Calculated properties

* CdCu₂GeS₃Te in Cm, #8: hybrid DFT (HSE06) shortest distance between two atoms 2.250 Å
* CoIn₂ in Fddd, #70, (100) surface plane, 7.7 Å slab: DFT (r2SCAN) (remark: doubtful: the cells may differ in a second way, such as a distortion that only some of them made, so their differences needn't come from the stated change) shortest distance between two atoms 2.343 Å
* honeycomb IrLi₂O₃: DFT (r2SCAN) shortest distance between two atoms 1.979 Å
* CaCl₆CsMn in C2, #5: hybrid DFT (HSE06) shortest distance between two atoms 2.299 Å
* Cu₄Pt₃ in C2/m, #12: DFT (r2SCAN) shortest distance between two atoms 2.548 Å
* HfMg₂N₆Zr₃ in C2/m, #12: DFT (r2SCAN) shortest distance between two atoms 2.229 Å
* Ge₂Pt₅ in C2/c, #15: DFT (r2SCAN) shortest distance between two atoms 2.462 Å
* BaN₃W in C2/m, #12: hybrid DFT (HSE06) shortest distance between two atoms 1.317 Å
* Co2P2O7 in C2/m: hybrid DFT (HSE06) shortest distance between two atoms 1.520 Å
* AgS₂Y in C2/m, #12: hybrid DFT (HSE06) shortest distance between two atoms 2.491 Å
* Al₈CuRh₂ in C2/m, #12: DFT (r2SCAN) shortest distance between two atoms 2.468 Å
* BaPZn in C2/m, #12: DFT (r2SCAN) shortest distance between two atoms 2.398 Å
* Mg2V2O7 in C2/m: hybrid DFT (HSE06) shortest distance between two atoms 1.679 Å
* BiSe₅Y₆ in C2/m, #12: DFT (r2SCAN) shortest distance between two atoms 2.817 Å
* FeMnS₃ in P2₁/m, #11: DFT (PBEsol) shortest distance between two atoms 2.164 Å
* Mg₃S₂Se in Cc, #9: hybrid DFT (HSE06) shortest distance between two atoms 2.451 Å
* GeIn₂Te₆ in C2/c, #15: DFT (PBEsol) shortest distance between two atoms 2.593 Å
* C₂TiZr₂ in C2/m, #12: DFT (r2SCAN) shortest distance between two atoms 2.098 Å
* Co2PdNi6 in C2/m: DFT (PBEsol) shortest distance between two atoms 2.417 Å
* B-O₅Ta₂ in C2/c, #15: DFT (PBEsol) shortest distance between two atoms 1.848 Å
* AgNi₃SbSn₂ in Cm, #8: DFT (r2SCAN) shortest distance between two atoms 2.495 Å
* Ba₂Bi₂In₃ in C2/m, #12: DFT (PBEsol) shortest distance between two atoms 2.965 Å
* As₃TaW in C2/m, #12: DFT (r2SCAN) shortest distance between two atoms 2.486 Å
* MgO₄Ru in P2₁/c, #14: DFT (r2SCAN) shortest distance between two atoms 1.832 Å
* Sb₅Sc₆Se in C2/m, #12: DFT (r2SCAN) shortest distance between two atoms 2.853 Å
* NiAgSe3 in C2/m: DFT (r2SCAN) shortest distance between two atoms 2.382 Å
* AsLiSSe in Cm, #8: DFT (PBEsol) shortest distance between two atoms 2.199 Å
* MgSn₅Te₆ in C2/m, #12: DFT (r2SCAN) shortest distance between two atoms 3.040 Å
* Fe₆Ni₂Pt in C2/m, #12: DFT (PBEsol) shortest distance between two atoms 2.439 Å
* AlNd₂Ni₂ in Immm, #71, (100) surface plane, 4.1 Å slab: DFT (PBEsol) (remark: doubtful) shortest distance between two atoms 2.311 Å
* Br₂I₄Rb₂Tc in C2/m, #12: DFT (r2SCAN) shortest distance between two atoms 2.502 Å
* KRbSe₅ in Cm, #8: hybrid DFT (HSE06) shortest distance between two atoms 2.351 Å